| compound | space group | case | lab value | functional | result |
|---|---|---|---|---|---|
| rhenium triiodide | P2$_1$/m | substitutional sulfur on the iodine site (site 3 of 6), 1/18 substitution | - | HSE06 | calculated widest band gap in the vicinity of the Fermi level 0.780 eV; calculated E$_{LUMO}$ − E$_{HOMO}$ 0.000 eV |
| Ti$_4$Pb$_3$SrO$_{12}$ | Amm2 | substitutional gallium on the lead site (site 1 of 3), 1/6 substitution | - | r2SCAN | calculated widest band gap in the vicinity of the Fermi level 1.200 eV; calculated E$_{LUMO}$ − E$_{HOMO}$ 0.886 eV |
| anorpiment (arsenic(III) sulfide) | - | - | As2S3 (phase not stated): band gap 2.44 eV | HSE06+D3(BJ) | calculated widest band gap in the vicinity of the Fermi level 2.458 eV; calculated E$_{LUMO}$ − E$_{HOMO}$ 2.458 eV |
| Cd$_3$BeMg$_2$Te$_6$ | P3m1 | neutral tellurium vacancy (site 6 of 6), periodic cell with 48 atoms | - | DD-RSH-CAM | calculated widest band gap in the vicinity of the Fermi level 1.531 eV; calculated E$_{LUMO}$ − E$_{HOMO}$ 1.531 eV |
| In$_2$Cd$_2$O$_5$ | R3m | neutral indium vacancy (5-fold site), periodic cell with 36 atoms | - | HSE06 | calculated widest band gap in the vicinity of the Fermi level 0.672 eV; M$_{tot}$ per cell 3 Bohr magnetons; highest spin magnetic moment among all atomic sites 0.760 Bohr magnetons |
| TiCuNaS$_3$ | Pnma | substitutional platinum on the copper site, 1/8 substitution | - | HSE06 | calculated widest band gap in the vicinity of the Fermi level 0.360 eV; calculated E$_{LUMO}$ − E$_{HOMO}$ 0.000 eV |
| InScYN$_3$ | P2/m | - | - | LDA | calculated widest band gap in the vicinity of the Fermi level 0.977 eV; calculated E$_{LUMO}$ − E$_{HOMO}$ 0.977 eV |
| CdCu$_2$SiS$_2$Se$_2$ | Fmm2 | - | - | r²SCAN+D3(BJ) | calculated widest band gap in the vicinity of the Fermi level 1.105 eV; calculated E$_{LUMO}$ − E$_{HOMO}$ 1.105 eV |
| ZnY$_2$O$_4$ | C2/m | substitutional bismuth on the yttrium site (site 2 of 2), 1/8 substitution | - | HSE06 | calculated widest band gap in the vicinity of the Fermi level 3.978 eV; calculated E$_{LUMO}$ − E$_{HOMO}$ 3.978 eV |
| chalcopyrite silver indium selenide | I$\bar{4}$2d | substitutional gallium on the indium site, 1/10 substitution | undoped AgInSe2 (I-42d): band gap 1.18 eV | HSE06 | calculated widest band gap in the vicinity of the Fermi level 1.090 eV; calculated E$_{LUMO}$ − E$_{HOMO}$ 1.090 eV |
| NbCoSr$_2$O$_6$ | Fm$\bar{3}$m | neutral native oxygen interstitial, periodic cell with 40 atoms | - | HSE06 | calculated widest band gap in the vicinity of the Fermi level 3.391 eV; calculated E$_{LUMO}$ − E$_{HOMO}$ 3.391 eV |
| GaIrTiMg | F$\bar{4}$3m | - | - | HSE06 | calculated widest band gap in the vicinity of the Fermi level 1.646 eV; calculated E$_{LUMO}$ − E$_{HOMO}$ 1.646 eV |